{"compound": "D022 niobium trialuminide", "method": "DFT-PBEsol", "phonon-limited resistivity at 300 K along the best direction [μΩ cm]": 19.58, "ratio of the highest to the lowest resistivity by direction": 1.22, "resistivity at 300 K of a square wire 8 nm wide [μΩ cm]": 71.8, "product of density and phonon-limited resistivity at 300 K [μΩ cm g/cm³]": 101.7}
{"compound": "NbSiAs", "space_group": "P4/nmm", "method": "DFT-PBEsol", "phonon-limited resistivity at 300 K along the best direction [μΩ cm]": 35.01, "ratio of the highest to the lowest resistivity by direction": 1.39, "phonon-limited resistivity at 77 K by Ziman's formula [μΩ cm]": 4.93, "rise of the phonon-limited resistivity with temperature at 300 K [% per K]": 0.38, "Drude lifetime of the electrons at 300 K [fs]": 27.8, "plasma energy in PBEsol [eV]": 2.14}